Q: What does LAK on r2SCAN geometries give for a Zn atom (neighbours O at 1.93, 1.95 and 1.95 Å; nearest metal Ga at 2.70 Å; 2.26 Å from the defect) at an O vacancy (charge +1; the missing O was bonded to 2 Ga and 3 Zn; nearest metals Ga at 1.6 Å, Zn at 2.3 Å, Zn at 2.4 Å, Ga at 2.4 Å and Zn at 2.4 Å) in amorphous InGaZnO4 with a low mass density of 5.53 g cm⁻³ (remark: not checked against measurements; a learned potential made the glass; the isotropic part lacks core polarization; this form is never the stable one in HSE06)?
A: The isotropic part of the ⁶⁷Zn hyperfine interaction is -5.5 MHz, the principal ⁶⁷Zn HFCC (smallest in magnitude) is 0.5 MHz, the principal ⁶⁷Zn hyperfine coupling constant of intermediate magnitude is -6.5 MHz and the ⁶⁷Zn hyperfine tensor eigenvalue of greatest magnitude is -10.5 MHz.

Q: What does LAK on r2SCAN geometries give for a Zn atom (neighbours O at 1.95, 1.98, 2.00 and 2.08 Å; H at 1.75 Å; nearest metal In at 3.07 Å; 1.75 Å from the defect) at interstitial H (charge 0; as H on metal; nearest metals Zn at 1.7 Å, In at 2.2 Å, In at 2.8 Å, In at 3.0 Å and Ga at 3.2 Å) in amorphous multicomponent oxide with In, Ga and Zn cations in a mole ratio of 10:1:1 (remark: a learned potential made the glass; the structure isn't a minimum in HSE06; the isotropic part lacks core polarization; this form is never the stable one in HSE06)?
A: The isotropic part of the ⁶⁷Zn hyperfine interaction is -40.2 MHz, the principal ⁶⁷Zn HFCC (smallest in magnitude) is -23.5 MHz, the principal ⁶⁷Zn hyperfine coupling constant of intermediate magnitude is -39.6 MHz and the ⁶⁷Zn hyperfine tensor eigenvalue of greatest magnitude is -57.6 MHz.